r²SCAN+rVV10+SOC run on S at the Ge site of monolayer GeS in its puckered, phosphorene-type phase (free-standing) (remark: an unsure charge correction; such values missed their lab check) finished: (+2/+1) defect level above the top of the valence band = -0.37 eV, (+2/+1) defect level below the bottom of the conduction band = 2.33 eV, (+2/+1) charge transition level relative to the vacuum level = -5.71 eV
DD-r²SCAN run on m-hafnium oxide, osmium replacing hafnium, total magnetic moment 1 μB for q = +3 and 2 μB for q = +2 (remark: the host itself traps this carrier about as well) finished: (+3/+2) defect level above the top of the valence band = 0.69 eV, (+3/+2) defect level below the bottom of the conduction band = 5.89 eV
HSE06 hybrid DFT run on 4H-SiC (P63mc), Zn on Si's site, in its lowest form at each charge (remark: not checked against measurements) finished: (-1/-2) defect level above the top of the valence band = 1.32 eV, rate of change with pressure of ET − EV for the (-1/-2) level = 2 meV/GPa, ∂(E_CBM − ε(-1/-2))/∂P = 0 meV/GPa
HSE06 hybrid DFT run on hafnon (hafnium silicate), tungsten interstitial (remark: a lower state may be missing; spin-orbit coupling matters here, and is left out; less sure for a partly filled d or f shell; the host's gap may be too narrow; this method missed its lab check) finished: (+5/+3) defect level above the top of the valence band = 2.64 eV, (+5/+3) defect level below the bottom of the conduction band = 4.58 eV, (+3/+2) defect level above the top of the valence band = 3.22 eV, (+3/+2) defect level below the bottom of the conduction band = 4.00 eV, (+2/+1) defect level above the top of the valence band = 4.39 eV, (+2/+1) defect level below the bottom of the conduction band = 2.83 eV
HSE06 hybrid DFT run on ferroelectric orthorhombic zirconia, carbon replacing oxygen, 4a site, nearest neighbours 3 Zr + 1 O, d_avg = 2.23 Å (remark: the host's gap may be too narrow) finished: (+4/+3) defect level above the top of the valence band = 2.46 eV, (+4/+3) defect level below the bottom of the conduction band = 3.07 eV, (+3/+2) defect level above the top of the valence band = 2.91 eV, (+3/+2) defect level below the bottom of the conduction band = 2.62 eV, (+2/0) defect level above the top of the valence band = 3.06 eV, (+2/0) defect level below the bottom of the conduction band = 2.47 eV
DD-r²SCAN run on IGZO (InGaZnO4) (#10), gallium–oxygen divacancy, ordered-cation model, O site with local environment Ga×2, Zn×2, mean 1.99 Å, N↑ − N↓ equivalent to 2 μB at q = +1 and 1 μB at q = 0 (remark: one charge is never the lowest (negative U)) finished: (+1/0) defect level above the top of the valence band = 1.53 eV, (+1/0) defect level below the bottom of the conduction band = 2.56 eV
r2SCAN meta-GGA run on β-silicon nitride (#176), antimony replacing nitrogen, at the N site with 3 Si neighbors (average distance 1.74 Å), spin moment 1 μB in the +1 charge state and 0 μB in the 0 charge state (remark: it has rearranged away from the named sites; one charge is never the lowest (negative U); this method missed its lab check) finished: (+1/0) defect level above the top of the valence band = 1.27 eV, (+1/0) defect level below the bottom of the conduction band = 3.72 eV
G0W0 from r²SCAN + r²SCAN relaxation energies run on diamond (carbon), titanium at a substitutional site (remark: less sure for a partly filled d or f shell; the host's gap may be too narrow; not converged with the cell's size; not checked against measurements) finished: (+1/0) defect level above the top of the valence band = 0.31 eV, (0/-1) defect level above the top of the valence band = 4.55 eV
r2SCAN meta-GGA run on β-gallium oxide, nitrogen replacing oxygen paired with a hydrogen interstitial, ground-state configuration in each charge state (remark: the pair may not be bound; not checked against measurements) finished: (+2/0) defect level above the top of the valence band = 0.25 eV, rate of change with pressure of ET − EV for the (+2/0) level = -9 meV/GPa, ∂(E_CBM − ε(+2/0))/∂P = 54 meV/GPa
HSE06 hybrid DFT run on ordered Ge0.25Si0.75 (#115), phosphorus interstitial, atomically ordered alloy (remark: a lower state may be missing; a charge may not be stable; this method missed its lab check) finished: (+1/0) defect level above the top of the valence band = 0.46 eV, (+1/0) defect level below the bottom of the conduction band = 0.46 eV, (0/-1) defect level above the top of the valence band = 0.54 eV, (0/-1) defect level below the bottom of the conduction band = 0.38 eV
r²SCAN with HSE06 band edges run on zinc-blende ZnSe, arsenic replacing zinc (remark: a charge may not be stable; the host's gap may be too narrow) finished: (+2/+1) defect level above the top of the valence band = 0.08 eV, (+2/+1) defect level below the bottom of the conduction band = 2.34 eV
r²SCAN+rVV10+SOC run on substitutional Fe on the Mo site in freestanding 2H-MoTe2 monolayer (remark: such values missed their lab check) finished: (0/-1) defect level above the top of the valence band = 0.72 eV, (0/-1) defect level below the bottom of the conduction band = 0.31 eV, (0/-1) charge transition level relative to the vacuum level = -4.22 eV, (-1/-2) defect level above the top of the valence band = 1.63 eV, (-1/-2) defect level below the bottom of the conduction band = -0.59 eV, (-1/-2) charge transition level relative to the vacuum level = -3.31 eV
HSE06 hybrid DFT run on diamond cubic silicon (#227), rhenium at a substitutional site (remark: spin-orbit coupling matters here, and is left out; less sure for a partly filled d or f shell; a charge may not be stable) finished: (+1/0) defect level above the top of the valence band = 0.05 eV, (+1/0) defect level below the bottom of the conduction band = 1.09 eV; vs experiment: Si (Fd-3m): defect level below the conduction band = 0.35 eV (single crystal, for Re, donor, DLTS)
r2SCAN meta-GGA run on N on O's site in amorphous In-Ga-Zn oxide (In:Ga:Zn = 1:3:2), at an O site originally bonded to Ga at 1.89 Å, Zn at 1.99 Å, Zn at 1.99 Å, Zn at 2.00 Å (remark: a learned potential made the glass; not checked against measurements, and a related check on crystals missed; one site in one model) finished: (+1/-1) defect level above the top of the valence band = 0.86 eV
r²SCAN with HSE06 band edges run on diamond-cubic germanium, iron interstitial (remark: an unsure finite-size correction; a lower state may be missing; spin-orbit coupling matters here, and is left out; less sure for a partly filled d or f shell; this method missed its lab check) finished: (+1/0) defect level above the top of the valence band = 0.46 eV, (+1/0) defect level below the bottom of the conduction band = 0.30 eV
dielectric-dependent range-separated hybrid r²SCAN run on substitutional B on the Se site in freestanding 2H-WSe2 monolayer (remark: such values missed their lab check) finished: (+1/0) defect level above the top of the valence band = 0.18 eV, (+1/0) defect level below the bottom of the conduction band = 2.40 eV, (+1/0) charge transition level relative to the vacuum level = -5.59 eV, (0/-1) defect level above the top of the valence band = 1.03 eV, (0/-1) defect level below the bottom of the conduction band = 1.55 eV, (0/-1) charge transition level relative to the vacuum level = -4.74 eV